Computed values

Compound & Space group & Functional & Result & experiment \\
\hline
LaNi$_{3}$Zn$_{2}$ intermetallic & P6/mmm & DFT-r2SCAN & density 8.10 g/cm³; energy above competing phases 30 meV/atom; cohesive energy 3.81 eV/atom; states at Fermi level 0.47 per eV per atom & - \\
Sr8Cu3In4N5 & Immm & DFT-r2SCAN & density 5.26 g/cm³; energy above competing phases -8 meV/atom; cohesive energy 3.61 eV/atom; states at Fermi level 0.16 per eV per atom & density = 5.26 g/cm³ (orthorhombic, single crystal, calculated from X-ray cell) \\
Li$_{2}$MnTeSe & I2$_{1}$2$_{1}$2$_{1}$ & DFT-r2SCAN & density 3.79 g/cm³; cohesive energy 3.29 eV/atom & - \\
lithium manganese fluoride (Li$_{2}$MnF$_{4}$) & Cmmm & DFT-PBE & density 2.94 g/cm³; energy above competing phases 23 meV/atom; cohesive energy 4.34 eV/atom & - \\
NaAgMnTe2 & P3m1 & DFT-r2SCAN & density 5.30 g/cm³; energy above competing phases -4 meV/atom; cohesive energy 2.98 eV/atom & - \\
Na$_{4}$GeS$_{4}$ & P$\bar{4}$2$_{1}$c & DFT-r2SCAN & density 2.39 g/cm³; cohesive energy 3.36 eV/atom & - \\
GdMgAg intermetallic & P$\bar{6}$2m & DFT-r2SCAN & density 6.69 g/cm³; energy above competing phases -30 meV/atom; states at Fermi level 0.76 per eV per atom & - \\
Rb$_{2}$TaSbO$_{6}$ & C2/m & DFT-r2SCAN & density 5.68 g/cm³; energy above competing phases 1 meV/atom; cohesive energy 5.20 eV/atom & - \\
LuFe$_{4}$Al$_{8}$ intermetallic & I4/mmm & DFT-r2SCAN & density 5.46 g/cm³; energy above competing phases -30 meV/atom; cohesive energy 4.35 eV/atom; states at Fermi level 0.45 per eV per atom & - \\
Tm2Ti2O5Te2 & I4/mmm & r2SCAN+rVV10 & density 6.63 g/cm³; energy above competing phases 82 meV/atom; states at Fermi level 0.21 per eV per atom & - \\
Gd4Ir7Si6 & Im-3m & DFT-PBE & density 12.31 g/cm³; energy above competing phases 72 meV/atom; cohesive energy 6.47 eV/atom; states at Fermi level 0.48 per eV per atom & - \\
CaSm$_{3}$Be intermetallic & Pm$\bar{3}$m & DFT-r2SCAN & density 4.93 g/cm³; energy above competing phases 308 meV/atom; states at Fermi level 0.89 per eV per atom & - \\